First-principles data

## ordered Hf0.5Zr0.5O2 in Pc, gold dopant on a hafnium site, polar orthorhombic phase, Hf and Zr in alternate (001) planes, charge +1, atom: Au with 6 O at 2.00 to 2.09 Å, part of the defect
r²SCAN ΔSCF results
remark: such values missed their lab check, which had only other elements; the frozen core may make Au's shifts too large
initial-state part of the Au 4f shift (relative to Au on Hf's site at charge -3): 5.85 eV

## diamond cubic Si in Fd-3m, interstitial Au, charge +1, atom: Au with 6 Si at 2.45 to 2.46 Å, part of the defect
r²SCAN ΔSCF results
remark: such values missed their lab check, which had only other elements; the reference defect: the ground state's spin is unsure; one k-point can split like atoms by about 0.3 eV; the frozen core may make Au's shifts too large
initial-state part of the Au 4f shift (relative to Au on Si's site at charge -1): 1.24 eV

## bixbyite In2O3 in Ia-3, gold dopant on an indium site, charge +2, on the In site with 6 O at 2.18 Å, atom: Au with 6 O at 2.03 Å, part of the defect
r²SCAN ΔSCF results
remark: such values missed their lab check, which had only other elements; the frozen core may make Au's shifts too large
initial-state part of the Au 4f shift (relative to Au on In's site at charge 0): 3.68 eV